Task: estimate the r2SCAN result for a neutral Sn-on-Te antisite (next to 2 Ca, 3 Sn and 1 Sr) in SrCaSn2Te4 (space group P2/m) (32-atom cell).
Answer: net spin magnetization integrated over the cell 2 μ_B and maximum local spin moment 0.444 μ_B

Q: What does HSEsol give for a V2W(10-10) slab (space group P-3m1) (film 11.0 angstroms in thickness)?
A: The work function is 3.99 eV.